First-principles data

## ordered Ba₁.₅Ca₀.₅CoNaN (space group Fmmm)
r2SCAN results
remark: doubtful: the cell and its end members may not have kept one structure
alloy formation enthalpy from the P4/mmm parent compounds Ba₂CoNaN and Ca₂CoNaN: 32.48 meV atom⁻¹